Simulation summary

PBEsol on HSE06 geometries gives Ru on Ti's site in tetragonal SrTiO3 (I4/mcm) (charge -1, spin 1/2, about C4h symmetry) (remark: some of the distortion may be the host's own) a total spin-up minus spin-down population of the O atoms of 0.31 electrons, a total spin-up minus spin-down population of the Ru atoms of 0.69 electrons, a total spin-up minus spin-down population of the Sr atoms of 0.00 electrons and a total spin-up minus spin-down population of the Ti atoms of 0.00 electrons.
DD-PBE0 on HSE06 geometries predicts that S on O's site next to interstitial O in alpha-quartz SiO2 (P3221) (charge +1, spin 1/2, about C1 symmetry) has a total spin-up minus spin-down population of the O atoms of 0.28 electrons, a total spin-up minus spin-down population of the S atoms of 0.71 electrons and a total spin-up minus spin-down population of the Si atoms of 0.00 electrons.
DFT-HSE06 gives the Sc_{Zr}–Sc_{Zr} center in m-zirconia (q = -1, S = 1/2, approximately C1 symmetry) (remark: this charge is never the stable one) a total spin-up minus spin-down population of the O atoms of 1.03 electrons, a total spin-up minus spin-down population of the Sc atoms of -0.02 electrons and a total spin-up minus spin-down population of the Zr atoms of -0.02 electrons.
DD-PBE0 on HSE06 geometries gives the point defect Sc_{Y} in bixbyite yttrium oxide (+1 charge state, spin-1/2, at the Y site with 6 O neighbors at an average distance of 2.28 Å, near-C1 symmetry) a total spin-up minus spin-down population of the O atoms of 1.03 electrons, a total spin-up minus spin-down population of the Sc atoms of -0.01 electrons and a total spin-up minus spin-down population of the Y atoms of -0.02 electrons.